When interstitial Hf in rutile HfO2 (space group P42/mnm) (in the growth that favours it most) is calculated with r2SCAN with HSE06 band edges (remark: further charges may be stable), the formation energy at the VBM for charge state +1 is 0.12 eV.
We ran r2SCAN with HSE06 band edges on a W-for-Ta substitution in CsTaB2O6 (space group Pmn21, #31) (in the growth that favours it most) and found that its formation energy at the VBM for charge state +1 is -3.17 eV, its formation energy at the VBM for charge state 0 is 0.86 eV, its formation energy at the VBM for charge state -1 is 5.16 eV and its formation energy at the VBM for charge state -2 is 10.38 eV.
When n-type conduction in Bi3Te2S (space group P-3m1, #164) is calculated with r2SCAN with spin–orbit coupling (remark: The undoped crystal's own electrons and holes change the coefficient by 10 μV/K or more up to 10²⁰ per cm³ at 300 K, up to 10²⁰ at 600 K and up to 10²¹ at 900 K, and the second set's often at heavier doping and lower temperature too. Those values, of which some even have their sign reversed, hang on the gap, and on giving electrons and holes the same relaxation time. r2SCAN usually makes a gap too narrow. HSE06 gives these bands a gap of 0.04 eV), the Seebeck coefficient at 900 K and a carrier concentration of 1e+18 cm⁻³ is 0 uV/K and the Seebeck coefficient at 900 K and a carrier concentration of 1e+19 cm⁻³ is -3 uV/K.
We ran DFT-r2SCAN on Li2AgNpSe4 (space group P2/m) and found that its occupation n_4d per Ag atom is 9.7, its centre of gravity of the occupied Ag 4d states with respect to the Fermi energy is -3.85 eV, its occupation n_6d per Np atom is 2.3, its occupation n_5f per Np atom is 4.0, its centre of gravity of the occupied Np 5f states with respect to the Fermi energy is -1.10 eV and its occupation n_4p per Se atom is 4.7.
We ran DFT-r2SCAN on BaMn2O4 (space group P21/m, #11) and found that its antiferromagnetic-to-paramagnetic transition temperature is 141 K, its mean-field estimate of the ordering temperature is 341 K, its paramagnetic Curie temperature θ_p is -384 K, its spin wave (SW) bandwidth W_SW is 48 meV and its speed of the fastest magnons is 20 km s⁻¹.
We ran DFT-r2SCAN on AgI2Cl4 (space group Imm2, #44) and found that its spin wave (SW) bandwidth W_SW is 784 meV, its spin-wave stiffness is 335 meV Å² and its exchange stiffness A is 0.12 pJ/m.
We ran r2SCAN with HSE06 band edges on a film of Hf2Au on InAlAs2(001) (remark: this method failed its lab check) and found that its Schottky barrier height for electrons is 0.41 eV and its Schottky barrier height for holes is 0.95 eV.
When FeIr2Al4 (space group R-3m) is calculated with r2SCAN with spin–orbit coupling, the magnetocrystalline anisotropy constant is -2.38 MJ/m³ and the MAE is -1.5 meV per magnetic atom.
We ran DFT-r2SCAN on VNiIr2 (space group P4/mmm, #123) and found that its electric field gradient V_zz at Ir is 12.8 ×10²¹ V/m², its η of the EFG at Ir is 0.06, its Ir quadrupolar coupling magnitude is 253 MHz and its highest Ir NQR frequency is 127 MHz.
We ran DFT-r2SCAN on the 193Ir Mössbauer effect in CaIrGa (space group Imma, #74) and found that its Ir Mössbauer ΔE_Q is -4.27 mm/s, its electric field gradient V_zz at Ir is -26.4 ×10²¹ V/m² and its η of the EFG at Ir is 0.54.
We ran r2SCAN with spin–orbit coupling on NaGdCr2O8 (space group I-4m2, #119) and found that its magnetocrystalline anisotropy constant is 0.046 MJ/m³ and its MAE is 0.046 meV per magnetic atom.
When the 193Ir Mössbauer effect in U2Ir2In (space group P4/mbm, #127) is calculated with DFT-r2SCAN, the Ir Mössbauer ΔE_Q is -4.81 mm/s, the electric field gradient V_zz at Ir is -28.3 ×10²¹ V/m² and the η of the EFG at Ir is 0.80.
When Ba2GdSbO6 (space group R-3, #148) is calculated with r2SCAN with spin–orbit coupling, the magnetocrystalline anisotropy constant is -0.0015 MJ/m³ and the MAE is -0.0014 meV per magnetic atom.
We ran DFT-HSE06 on a Cl-for-O substitution in zincite (ZnO) (remark: further charges may be stable) and found that its (0/+1) thermodynamic transition level above the valence band edge is 2.49 eV.
We ran r2SCAN with spin–orbit coupling on FePO4-II and found that its Fe orbital moment for magnetization along the b axis is 0.015 Bohr magnetons and its m_orb(Fe) for M ∥ c is 0.017 Bohr magnetons.
When holes in RbCuO (space group I4/mmm) is calculated with HSE06 with spin–orbit coupling (remark: The holes are so heavy that they may hop rather than move in bands, which the calculation assumes), the Seebeck coefficient at 600 K and a carrier concentration of 1e+18 cm⁻³ is 790 uV/K, the Seebeck coefficient at 600 K and a carrier concentration of 1e+19 cm⁻³ is 592 uV/K, the Seebeck coefficient at 600 K and a carrier concentration of 1e+20 cm⁻³ is 393 uV/K and the Seebeck coefficient at 600 K and a carrier concentration of 1e+21 cm⁻³ is 192 uV/K.